We ran MS-PBEl on La3RhZn3SnGe [P-6] (remark: doubtful: it includes the strain energy of another functional's geometry) and found that its energy of mixing ΔE_mix (reference states: La₃RhZn₃Sn₂ and La₃RhZn₃Ge₂, both in space group P6̄2m) is 7.401 meV atom⁻¹.